monoclinic HfO2 (P21/c), N on O's site next to Nb on Hf's site, charge +1, spin 1/2, on the O site with 3 Hf at a mean 2.08 Å, about C1 symmetry, nucleus: Nb with 6 O at 1.92 to 2.20 Å and 1 N at 2.01 Å, part of the defect, 2.01 Å from the atom with the most spin by PBEsol on HSE06 geometries (remark: not checked against measurements; this charge is never the stable one; the sign means little, as η is near 1) -> C_Q(⁹³Nb) 54.3 MHz
monoclinic ZrO2 (P21/c), F on O's site next to Nb on Zr's site, charge +1, spin 1/2, on the O site with 3 Zr at a mean 2.09 Å, about C1 symmetry, nucleus: Nb with 6 O at 1.99 to 2.22 Å and 1 F at 2.23 Å, part of the defect and with the most spin by PBEsol on HSE06 geometries (remark: not checked against measurements) -> C_Q(⁹³Nb) 91.1 MHz